DFT results

hybrid DFT (HSE06) predicts that a Ga atom (bonded to 3 N at 1.87 Å; 2.4 Å from the defect's centre; 6.0 Å into the Al0.25Ga0.75N from the interface at the N face (000-1) of GaN) at an N vacancy (charge +3; 6.1 Å into the Al0.25Ga0.75N from the interface at the Ga face (0001) of GaN) in a stack of coherent epitaxial film of Al₀.₂₅Ga₀.₇₅N on the (0001) surface of GaN (remark: one small model of the interface; the alloy is an ordered stand-in) has an intrinsic-atomic-orbital (IAO) charge of Ga (ground state) of 0.89 e.